DFT results

[ωB97M-V//ωB97X-D3(BJ)] gaseous TiOI⁻, triplet, anion of: iodooxotitanium (remark: the singlet is spin-contaminated, so the true gap is probably about twice this): E(singlet) − E(triplet) = 0.14 eV
[harmonic transition-state theory on r2SCAN+rVV10//rev-vdW-DF2] the reaction cyclo[CCHCHCHCH]* → CHCHCHCHC* on N/Ti-terminated TiN(100) (remark: the same calculation in rev-vdW-DF2 missed its lab check on barriers): log10 k_fwd (s⁻¹) at 200 °C = -7.3, log10 k_fwd (s⁻¹) at 300 °C = -3.8, log10 k_fwd (s⁻¹) at 400 °C = -1.4, log10 of the reverse rate constant in s⁻¹ at 300 °C = 10.4
[r2SCAN+rVV10 with PBEsol's Born charges and ε∞] (Al + Ta)-doped rutile TiO2 (8-f.u. cell, Ti sites substituted with 1 Al and 1 Ta), lowest-energy site configuration examined, film of (110) orientation biaxially strained to +2%, P1 space group, axes as in ideal rutile with b ≥ a, single domain at 0 K with the cell held fixed (remark: this method missed its lab check; for one orientation of the dopants; seems to include a switch that may be irreversible; the cell is polar, so this may be a frozen ferroelectric's response; r2SCAN+rVV10 missed a lab check of how strain shifts anatase's soft mode; undoped rutile TiO2 comes out much too soft): field-induced polarization perpendicular to the film at 1 MV/cm, for the softer field polarity = 17.94 μC cm⁻², dielectric energy storage density under 1 MV/cm perpendicular to the film for the softer field sign = 4.70 J/cm³
[DFT-r2SCAN] MnP-type NiSi (Pnma), interstitial He, in the lowest form on its migration path (remark: not checked against measurements): trace of the relaxation volume tensor = 7.2 Å3
[DFT-HSE06] hexagonal lanthanum(III) oxide (P-3m1, no. 164), Zr_La, total magnetization (μB): 0 for q = +1, 1 for q = 0, metastable minimum for q = +1 (remark: such energies were too low in their lab check): vertical electron photoionization energy of the defect in charge state 0 = 1.62 eV
[DFT (LDA)] monoclinic (P21/c) ZrO2 with K on 6.25% of the cation sites and compensating vacancies on 4.69% of the O sites, stress-free, one quasi-random Zr30K2O61 cell (remark: not checked against measurements): tr(ε_∞)/3 = 5.12
[DFT-r2SCAN] zinc-blende BP (F-43m): distance between P and its 4 nearest B neighbours = 1.96 Å, stretching force constant between phosphorus and each of its 4 nearest boron atoms = 9.3 eV/Å²
[optB88-vdW on rev-vdW-DF2 geometries] bare Ru(0001), ordered monolayer of the thiol C12H10S (R-SH → RS* + ½ H2, R = biphenyl-4-yl) (remark: not checked against measurements; a small difference, which magnifies errors): energy change per molecule added on taking the packing density from 3.17 to 3.97 per nm² (negative if energy is released) = -2.9 eV, energy change per molecule added on taking the packing density from 3.97 to 4.54 per nm² (negative if energy is released) = -2.0 eV
[PBE0-D3(BJ)] gas-phase reaction SbH2(NEt2) → SbH2 + NEt2: interatomic distance from antimony to the nitrogen atom of the leaving ligand in the reactant = 2.036 Å, summed Wiberg-Mayer bond order to the departing ligand = 0.88, relaxed force constant of the breaking bond = 246 N/m, total Bader charge of the departing ligand in the reactant complex = -0.50 e, electronic dissociation energy to unrelaxed fragments = 215 kJ/mol
[DFT-r2SCAN] a-InGaZnO4, O atom (bonded to 2 In and 1 Ga; 3.17 Å from the defect) at interstitial H (charge -1; as a hydroxyl; nearest metals Ga at 2.5 Å, Ga at 2.5 Å, Zn at 2.6 Å, Zn at 3.0 Å and In at 3.3 Å) (remark: not checked against measurements; a learned potential made the glass; it may ionize in a larger cell; metals trap two of the electrons, and in HSE06 such forms are almost never as stable as charge +1; includes a lasting rearrangement of the glass; without the cell's charged background, about 0.2 eV higher per unit of positive charge; with the core hole its sign may differ): O 1s binding energy shift in the initial-state approximation, relative to the O mean in the pristine film = -0.15 eV, initial-state oxygen 1s core-electron binding energy minus that of the same atom without the defect = -0.09 eV
[DFT-r2SCAN] a-InGaZnO (In:Ga:Zn = 4:2:3), In atom (bonded to 5 O; 2.10 Å from the defect) at an O vacancy (charge +2; the missing O was bonded to 2 In, 1 Ga and 1 Zn; nearest metals Ga at 2.0 Å, In at 2.1 Å, In at 2.5 Å, Zn at 2.6 Å and Zn at 3.2 Å) (remark: not checked against measurements; a learned potential made the glass; without the cell's charged background, about 0.2 eV higher per unit of positive charge; with the core hole its sign may differ): In 1s binding energy shift in the initial-state approximation, relative to the In mean in the pristine film = -0.04 eV, initial-state indium 1s core-electron binding energy minus that of the same atom without the defect = 0.11 eV
[r2SCAN with a full core hole] amorphous In-Ga oxide (In:Ga = 3:1), O atom (neighbours Ga at 1.91 Å (which has 5 O), Ga at 1.93 Å (5 O), In at 2.13 Å (5 O); 3.03 Å from the defect) at an O vacancy (charge 0; the missing O was bonded to 1 In and 2 Ga; nearest metals Ga at 2.0 Å, In at 2.0 Å, Ga at 2.7 Å, Ga at 3.2 Å and In at 3.5 Å), 1 eV broadening, energy scale calibrated to ZnO's measured peak (remark: not checked against measurements; a learned potential made the glass): O K-edge absorption cross section at the 1st of 3 peaks = 1.16 Mb, cross section at the 2nd of 3 maxima in the O K-edge NEXAFS = 0.70 Mb, O K-edge absorption cross section at the 3rd of 3 peaks = 0.47 Mb
[PBEsol on r2SCAN geometries] Au_W in a-W2C, mean of the per-site values (remark: not checked against measurements; a learned potential made the glass): formation energy of the substitutional atom, bulk Au and W references = 1.61 eV
[LC-ωPBE-D3(BJ)/SMD//B3LYP-D4 with no outer waters] the aqueous conversion of [Sn(C3H4N2)(H2O)3]²⁺ (distorted seesaw, singlet, ligand bound by 1 ring N, protonated at ring N) to [Sn(C3H4N2)(H2O)2]²⁺ (trigonal pyramidal, singlet, ligand bound by 1 ring N, protonated at ring N), balanced by liquid water; ligand, in any protonation state: pyrazole (remark: not checked against measurements): ΔG⦵ at 25 °C = 10.3 kJ/mol
[DD-r2SCAN] monoclinic zirconium oxide (P21/c, no. 14), Hg_Zr, total magnetization (μB): 1 for q = +1, 0 for q = 0, metastable minimum for q = +1 (remark: such values missed their lab check): photon energy of vertical emission on electron capture at charge +1, if radiative = 3.71 eV, vertical electron photoionization energy of the defect in charge state 0 = 5.62 eV
[ωB97X-D3(BJ)] gaseous Ir(CH3O)(cod), cod: 1,5-cyclooctadiene: electric dipole moment = 1.93 D